Computed values

Within r2SCAN+rVV10, HfAgBa2S5 [Cmc21, No. 36] is found to have a closest Ag–S contact distance of 2.38 angstrom, a closest Hf–S contact distance of 2.46 angstrom and a closest Ba–S contact distance of 3.06 angstrom.
C10H14B2Cl4CuN2O4 [P-1] was studied in r2SCAN+rVV10, where its avg. Bader vol. (N) equals 13.1 Å3, its avg. Bader vol. (H) equals 3.9 Å3, its avg. Bader vol. (Cu) equals 11.8 Å3, its avg. Bader vol. (B) equals 1.9 Å3, its avg. Bader vol. (C) equals 10.7 Å3 and its avg. Bader vol. (O) equals 17.9 Å3.
Zn2Rh3Si2 [R-3m, No. 166] was studied in DFT-r2SCAN, where its lightness in the CIE L*a*b* color space equals 79, its color coordinate a* equals -6, its b* coordinate in CIELAB colour space equals 6 and its chroma C* equals 9.
Ca3(BO3)2 [R-3c] was studied in DFT-r2SCAN, where its energy offset between the first and second valence bands equals 0.00 eV.
ZnCu2Hf2 [P4/mbm, No. 127] was studied in DFT-r2SCAN, where its imaginary part of the interband dielectric function at 3 eV equals 13 and its imaginary part of the interband dielectric function at 5 eV equals 9.0.
Within DFT-r2SCAN, Ag8BSe6 [Pmn21, No. 31] is found to have a closest B–Se contact distance of 2.06 angstrom and a closest Ag–Se contact distance of 2.57 angstrom.
Zr6BBi2 [P-62m, No. 189] was studied in DFT-r2SCAN, where its lightness in the CIE L*a*b* color space equals 75, its color coordinate a* equals 2, its b* coordinate in CIELAB colour space equals 8 and its chroma C* equals 8.
Within r2SCAN+rVV10 shifted to the HSE06 gap, ordered CsSr0.5Ca0.5I3 [Fm-3m, No. 225] is found to have an energy at which direct absorption first reaches 10 per micrometre of 5.22 eV, an α at 589 nm (direct transitions only) of 0.00 per μm and an ideal solar cell efficiency η (thickness L = 0.5 μm, direct absorption) of 0.0 %.
Within r2SCAN+rVV10, ThSr3Te7 [Imm2, No. 44] is found to have a Fermi-level density of states g(EF) in the presence of SOC of 0.27 per eV per atom.
Within DFT-r2SCAN, Ga2Zn3Ba3 [Cmcm, No. 63] is found to have a bulk modulus B of 28 GPa.
Y3AgCd3Ga2 [P-62m] was studied in DFT-r2SCAN, where its density of electronic states at εF equals 0.37 per eV per atom.
SnGa3Sc4 [Pmm2, No. 25] was studied in DFT-r2SCAN, where its formation enthalpy equals -0.67 eV atom⁻¹.
In3Ta4Zr2C3 [C2/c, No. 15] was studied in DFT-r2SCAN, where its density of electronic states at εF equals 0.29 per eV per atom.
Within DFT-r2SCAN, In3AuPd5 [P63/mcm, No. 193] is found to have a real part of the dielectric constant at a wavelength of 633 nm of -7.4 and an imaginary part of the dielectric function at 633 nm of 10.
C8H12CdN6O4S2 [P21/c, No. 14] was studied in r2SCAN+rVV10, where its E_hull equals 216 meV atom⁻¹, its cohesive energy per atom equals 4.48 eV atom⁻¹ and its ρ equals 1.88 g/cm3.
Within r2SCAN+rVV10, NiTaRb2S4 [Fddd, No. 70] is found to have an electron m* (∥ b) of 5.5 m_0 and a conduction-band effective mass along a of 7.8 m_0.